Crystal  Space group  System  Theory  Remark  Result  expt.
TiSi3C4  P-4m2  -  AM05  -  calculated band gap 0.96 eV  -
Zr3Te2  I4/mmm  -  rev-vdW-DF2  doubtful: it includes the strain energy of another functional's geometry  ΔH_f -0.71 eV/atom  -
Mg4AlSn  P4/mmm  -  r2SCAN meta-GGA  -  calculated band gap 0.00 eV  -
Ta2AuZn  Cmm2  -  optB88-vdW  -  N(E) within ~0.2 eV of E_F 0.610 states/eV per atom; mean carrier speed at the Fermi energy 4.711 10⁵ m/s  -
MgPbSi2Sb4  I-4  in the MgCdSi2Sb4 lattice  DFT-LDA  -  N(E) within ~0.2 eV of E_F 0.416 states/eV per atom  -
CoPtSi4  P4/mmm  under 3 GPa  DFT (PBEsol)  -  electrical resistivity at 300 K 13.6 uOhm cm  -
LaN2  I4/mmm  -  OFR2  -  volume 14.0 A^3/atom  -
Ca2PdAu  Fm-3m  -  AM05  -  N(E) within ~0.2 eV of E_F 0.465 states/eV per atom; mean carrier speed at the Fermi energy 6.886 10⁵ m/s  -
SnGeTe4  P-42c  -  DFT (PBEsol)  -  ΔH_f 0.00 eV/atom  -
CrB-type HfNi  -  -  DFT (PBEsol)  -  N(E) within ~0.2 eV of E_F 0.639 states/eV per atom; mean carrier speed at the Fermi energy 3.262 10⁵ m/s; G_Hill 34.34 GPa; modulus of elasticity (Hill average) 96.33 GPa; ν_VRH 0.403; aggregate compressional wave velocity V_P 4.092 km/s  -
wurtzite ZnO  P63mc  +2% uniaxial strain along [11-20], other dimensions held  HSE06 hybrid DFT  -  calculated band gap 2.46 eV  unstrained ZnO (P63mc): band gap = 3.2 eV (300 K)
LaTi2Zn4  I4/mmm  -  DFT (PBEsol)  -  volume 17.2 A^3/atom  -
MgZnO2  P3m1  uniaxial strain ε = +3% along [0001]  PBEsol on HSE06 bands+SOC  -  μ_n (directional avg., T = 300 K) 215.1 cm2/V·s; μ_e along the stress axis at room temperature 188.0 cm2/V·s; mean electron mobility transverse to the applied stress at room temperature 228.7 cm2/V·s  -
NaLuP2O6  R3  -  r2SCAN meta-GGA  -  hole conductivity effective mass (directional harmonic mean) 3.469 m_e  -
Ti4ZrV3Ge4  I-42m  -  r2SCAN meta-GGA  -  ΔH_f -0.56 eV/atom  -
NiCuPb2  P-3m1  -  PET-OMat-S (machine-learned potential)  -  G_Hill 26.43 GPa; modulus of elasticity (Hill average) 70.96 GPa; c11 101.1 GPa; c12 63.90 GPa; c13 56.98 GPa; c33 117.7 GPa  -